Q: What does r²SCAN give for Sr₅Ca₄Mg₂ (space group Pbam)?
A: The ⟨V_Bader⟩(Sr) is 32.4 Å³, the ⟨V_Bader⟩(Ca) is 51.5 Å³ and the ⟨V_Bader⟩(Mg) is 65.1 Å³.

Task: estimate the r2SCAN+rVV10 result for Ba₄Pt₂CuZn (space group P6̄m2).
Answer: per-atom electron population of the occupied Zn(3d) states 10 and occupied Zn 3d band centre relative to E_F -7.42 eV